Calculated properties

hafnium zirconate in No. 7, lanthanum dopant on a zirconium site paired with a lanthanum dopant on a zirconium site, polar orthorhombic phase, Hf and Zr in alternate (001) planes, charge -1, spin 1/2, about C1 symmetry, nucleus: La with 8 O at 2.30 to 2.85 Å, part of the defect, 2.3 Å from the atom with the most spin
functional: HSE06 hybrid DFT
remark: this charge is never the stable one; the isotropic part lacks core polarization
isotropic HFCC for lanthanum-139: 109 MHz
¹³⁹La dipolar hyperfine term A_dip (A∥ = A_iso + 2A_dip): 52.6 MHz